Calculated properties

r2SCAN+rVV10 predicts that monoclinic LuSbO4 [C2/c] has a density ρ of 8.43 g/cc, a decomposition energy (negative if stable) of 40 meV per atom and a cohesion energy of 5.76 eV per atom.
r2SCAN gives trigonal AlSc2SiB2C2 [P3m1] a density ρ of 3.67 g/cc, a decomposition energy (negative if stable) of 192 meV per atom, a cohesion energy of 5.96 eV per atom and an electronic DOS g(EF) of 0.13 per eV per atom.
r2SCAN predicts that monoclinic Mn3Tl2Se6 [C2/m] has a density ρ of 6.38 g/cc, a decomposition energy (negative if stable) of 4 meV per atom, a cohesion energy of 3.31 eV per atom and an electronic DOS g(EF) of 0.37 per eV per atom.
r2SCAN gives Li2AgIn [F-43m] a density ρ of 5.61 g/cc, a decomposition energy (negative if stable) of -22 meV per atom, a cohesion energy of 2.42 eV per atom and an electronic DOS g(EF) of 0.31 per eV per atom.
r2SCAN predicts that cubic Ru4AcSb12 [Im-3] has a density ρ of 8.48 g/cc, a decomposition energy (negative if stable) of -42 meV per atom, a cohesion energy of 3.91 eV per atom and an electronic DOS g(EF) of 0.46 per eV per atom.
r2SCAN+rVV10 predicts that orthorhombic FeKSb2 [Pmma] has a density ρ of 4.83 g/cc, a decomposition energy (negative if stable) of 110 meV per atom, a cohesion energy of 3.04 eV per atom and an electronic DOS g(EF) of 0.30 per eV per atom.
In experiments on ZrPdSn (F-43m), the density is 8.32 g/cm³ (AgAsMg type, powder, X-ray density). r2SCAN predicts that ZrPdSn [F-43m] has a density ρ of 8.18 g/cc, a decomposition energy (negative if stable) of -164 meV per atom and a cohesion energy of 5.21 eV per atom.
r2SCAN gives olivine InLiGeO4 a density ρ of 5.25 g/cc, a decomposition energy (negative if stable) of -10 meV per atom and a cohesion energy of 4.72 eV per atom.
r2SCAN predicts that tetragonal FeP2O6 [I-42m] has a density ρ of 2.22 g/cc and a cohesion energy of 5.25 eV per atom.
r2SCAN gives cubic GaTcVNb [F-43m] a density ρ of 8.57 g/cc, a decomposition energy (negative if stable) of 132 meV per atom, a cohesion energy of 5.37 eV per atom and an electronic DOS g(EF) of 0.65 per eV per atom.
PBE predicts that trigonal Hf2Lu2BS3 [P-3m1] has a density ρ of 9.52 g/cc, a decomposition energy (negative if stable) of -4 meV per atom, a cohesion energy of 6.05 eV per atom and an electronic DOS g(EF) of 0.34 per eV per atom.
r2SCAN gives tetragonal Ni2CaSi2 [I4/mmm] a density ρ of 4.69 g/cc, a decomposition energy (negative if stable) of -44 meV per atom, a cohesion energy of 4.80 eV per atom and an electronic DOS g(EF) of 0.54 per eV per atom.